DFT results

Q: What does r²SCAN-D4//ωB97X-D3(BJ) give for the gas-phase dissociative electron attachment e⁻ + FeCpCl(CO)2 → FeCl(CO)2 + Cp⁻ (remark: not checked against measurements; a ground state's spin is unsure)?
A: The thermochemical threshold at 0 K is 1.38 eV.

Q: What does PBE0-D3(BJ)//ωB97X-D3(BJ) give for electron-impact ion-pair formation from gas-phase ZrCl2I giving ZrCl2⁺ and I⁻ (remark: not checked against measurements)?
A: The thermochemical threshold at 0 K is 8.03 eV.

Task: estimate the B2GP-PLYP-D3(BJ)//ωB97X-D3(BJ) result for the gas-phase dissociative ionization e⁻ + RuCpEt(CO) → RuEt(CO) + Cp⁺ + 2 e⁻ (remark: not checked against measurements).
Answer: thermochemical threshold at 0 K 12.60 eV

Q: What does B2GP-PLYP-D3(BJ)//ωB97X-D3(BJ) give for the gas-phase dissociative electron attachment e⁻ + nBuSH → CH2CH2SH + C2H5⁻ (parent molecule: 1-butanethiol) (remark: not checked against measurements)?
A: The thermochemical threshold at 0 K is 3.92 eV.